Computed values

RhCu2 in I4/mmm, (001) surface, 10.9 Å film by PET-MAD-S 1.6 (machine-learned potential) → γ_surf 1.82 J/m^2
HgMg2O4Zn(010) in #38, 4.0 Å slab by MACE-MPA-0 (machine-learned potential) (remark: doubtful: the cells may differ in a second way, such as a distortion that only some of them made, so their differences needn't come from the stated change) → γ_surf 2.48 J/m^2
GaRu3(0001) in #194, 4.4 Å slab by GGA-PBE → γ_surf 1.62 J/m^2
HgPb2Sn(010) in #8, 5.1 Å slab by r²SCAN (remark: doubtful: it includes the strain energy of another functional's geometry) → γ_surf 0.26 J/m^2
FeB-type TiSi in Pnma, (100) surface, 6.5 Å film by PET-OMAD-S (machine-learned potential) → γ_surf 2.50 J/m^2
CdCrSe2(11-20) in #160, 6.2 Å slab by WC (remark: doubtful: it includes the strain energy of another functional's geometry) → γ_surf 0.45 J/m^2
CoNi3Si4(100) in #11, 7.7 Å slab by GGA-PBE → γ_surf 1.85 J/m^2
NbP(11-20) in #187, 10.0 Å slab by DFT-LDA (remark: doubtful: it includes the strain energy of another functional's geometry) → γ_surf 2.66 J/m^2
Bi2O2Se in I4/mmm, (101) surface, 11.1 Å film by GGA-PBE (remark: doubtful: it includes the strain energy of another functional's geometry) → γ_surf 0.46 J/m^2
Ag3BiIn2O6(010) in #12, 15.3 Å slab by PBEsol+D3(BJ) (remark: doubtful: it includes the strain energy of another functional's geometry) → γ_surf 1.27 J/m^2
Ta2VW3(010) in #65, 6.8 Å slab by PET-MAD-S 1.6 (machine-learned potential) → γ_surf 3.07 J/m^2
Fe(110) in #225, 10.8 Å slab by DFT-LDA (remark: doubtful: it includes the strain energy of another functional's geometry) → γ_surf 3.88 J/m^2 [observed: Fe (bcc, Im-3m): mean surface energy 2.1 J/m²]
anatase-type O2Sn(110), 5.7 Å slab by GGA-PBE (remark: doubtful: it includes the strain energy of another functional's geometry) → γ_surf 1.27 J/m^2
InNa(110) in #221, 10.7 Å slab by PET-OMAD-S (machine-learned potential) → γ_surf 0.16 J/m^2
rock-salt ScBi in Fm-3m, (001) surface, 8.9 Å film by MS2 (remark: doubtful: it includes the strain energy of another functional's geometry) → γ_surf 0.61 J/m^2
MnP-type NiSi(001) in #62, 11.2 Å slab by GGA-PBE → γ_surf 1.83 J/m^2
Ge3Pb(11-20) in #156, 6.3 Å slab by GGA-PBEsol → γ_surf 0.62 J/m^2
ε-FeSi(001), 11.1 Å slab by GGA-PBEsol (remark: doubtful) → γ_surf 2.75 J/m^2
marcasite-type As2Ni(100), 4.7 Å slab by GGA-PBE → γ_surf 1.28 J/m^2
CoSbS in Pbca, (001) surface, 11.5 Å film by GGA-PBEsol → γ_surf 0.88 J/m^2
CuRh(11-20) in #187, 6.7 Å slab by DFT-LDA (remark: doubtful: it includes the strain energy of another functional's geometry) → γ_surf 2.39 J/m^2
CuZnAl4 in I422, (100) surface, 9.3 Å film by PET-MAD-S 1.6 (machine-learned potential) → γ_surf 1.19 J/m^2
CoCu2(110) in #139, 6.9 Å slab by GGA-PBEsol → γ_surf 2.14 J/m^2
AgInSn(010) in #8, 4.3 Å slab by GGA-PBEsol (remark: doubtful: it includes the strain energy of another functional's geometry) → γ_surf 0.71 J/m^2